Simulation summary

DFT-PBEsol predicts that monoclinic CoPt₂NiSi₄ (space group Pm) has a shortest distance from Co to its first shell of neighbours of 2.263 Å and a longest distance from Co to its first shell of neighbours of 2.402 Å. DFT (r2SCAN) gives CoAu2CuSn4 (space group P2/m) a shortest distance from Co to its first shell of neighbours of 2.607 Å and a longest distance from Co to its first shell of neighbours of 2.652 Å. DFT-PBE gives monoclinic Ir₂CoNi₅Si₈ (space group Pm) a shortest distance from Co to its first shell of neighbours of 2.262 Å and a longest distance from Co to its first shell of neighbours of 2.857 Å. DFT-PBEsol gives monoclinic Ru₂Co₂NiSi₁₀ (space group Cm) a shortest distance from Co to its first shell of neighbours of 2.277 Å and a longest distance from Co to its first shell of neighbours of 2.361 Å. DFT-PBEsol gives monoclinic Co₆PdNi (space group Pm) a shortest distance from Co to its first shell of neighbours of 2.406 Å and a longest distance from Co to its first shell of neighbours of 2.577 Å. DFT-PBE gives monoclinic RuCo₂NiSi₈ (space group P2/m) a shortest distance from Co to its first shell of neighbours of 2.287 Å and a longest distance from Co to its first shell of neighbours of 2.353 Å. DFT-PBEsol predicts that orthorhombic CoCu₂Al₃ (space group Fmm2) (at 10 GPa) (remark: doubtful) has a shortest distance from Co to its first shell of neighbours of 2.485 Å.